Calculated properties

Rh [Fm-3m], La diffusion via vacancies, on Rh's site, paired with a vacancy of Rh | DFT-r2SCAN | net atomic charge of La from Bader analysis, lowest-energy state 1.27 e | magnetic moment of La in the lowest-energy state 0.0 Bohr magnetons | relaxation volume in the lowest-energy state 7.7 Å^3 | d_min(La-Rh) in the lowest-energy configuration 2.55 Å
La interstitial in a-SiOCN with 11% H, charge +3, mean over cells' lowest sites | DFT-r2SCAN (remark: the glass is a bond-switching model) | Bader charge of La 2.33 e | spin moment of the whole cell (N↑ − N↓) 0 Bohr magnetons
additional lanthanum atom in the amorphous AlN matrix, charge +1, mean over cells | DFT-r2SCAN (remark: a learned potential made the glass) | Bader charge of La at the transition state of migration 1.81 e | M_tot at the migration TS 0 Bohr magnetons | d_min(La–X), X = any atom, migration saddle point 2.23 Å | strain energy of the glass at the transition state of migration 9.85 eV
an extra La atom in amorphous WN, relaxed from the largest voids, mean over sites | DFT-r2SCAN (remark: a learned potential made the glass) | atoms-in-molecules (AIM) charge on La in its relaxed site 1.78 e | volume assigned to lanthanum at rest by Bader partitioning of the charge density 17.4 Å^3 | magnetic moment of La at rest (not at a saddle point) 0.0 Bohr magnetons | nearest-neighbour distance from La at its equilibrium position 2.39 Å
W [Im-3m], W-site La at the energy barrier top for 1/2[11-1] shear on (112) | DFT-r2SCAN | Bader charge on La at the site closest to the fault plane 0.67 e | nearest-neighbour distance of La at the site closest to the fault plane 2.781 Å | Bader charge on La in the bulk-like region far from the fault 0.44 e | distance between La and its closest neighboring atom, far from the fault 2.785 Å | V_rel (far from the fault) 7.8 Å^3
Cu [Fm-3m], La_Cu at the (111) intrinsic stacking fault | DFT-r2SCAN | Bader charge on La at the site closest to the fault plane 1.11 e | nearest-neighbour distance of La at the site closest to the fault plane 2.687 Å | Bader charge on La in the bulk-like region far from the fault 1.09 e | distance between La and its closest neighboring atom, far from the fault 2.686 Å | V_rel (far from the fault) 22.4 Å^3
additional lanthanum atom in the amorphous TiO2 matrix, charge +3, mean over cells | DFT-r2SCAN (remark: a learned potential made the glass) | Bader charge of La at the transition state of migration 2.17 e | M_tot at the migration TS 0 Bohr magnetons | d_min(La–X), X = any atom, migration saddle point 2.19 Å | strain energy of the glass at the transition state of migration 5.79 eV
Pt [Fm-3m], La_Pt at the (111) intrinsic stacking fault | DFT-r2SCAN | Bader charge on La at the site closest to the fault plane 1.50 e | nearest-neighbour distance of La at the site closest to the fault plane 2.868 Å | Bader charge on La in the bulk-like region far from the fault 1.48 e | distance between La and its closest neighboring atom, far from the fault 2.847 Å | V_rel (far from the fault) 13.1 Å^3